Calculated properties

According to PBEsol, LiC2S2 [C2/m, no. 12] has a static permittivity of 10.